{"formula": "WSeTe", "sg": "No. 38", "xc": "PET-OMAD-S (machine-learned potential)", "remark": "doubtful: it includes the strain energy of another functional's geometry", "energy relative to the Pnnm order [meV/atom]": 19.18}